HfSe2 [P2_1/c], (001) face, 6.6 Å film by GGA-PBEsol => VBM depth below vacuum 6.16 eV
wurtzite MgTe [P6_3mc], (10-10) face, 8.0 Å film by PBE+D3(BJ) => VBM depth below vacuum 5.84 eV
ordered Mg0.5Zn0.5Se [R-3m], (10-10) face, 4.4 Å film by r2SCAN+rVV10 => VBM depth below vacuum 4.59 eV
ordered MoSe0.5S1.5 [Cm], 2D sheet, 1 layer by vdW-DF-C09 => VBM depth below vacuum 5.94 eV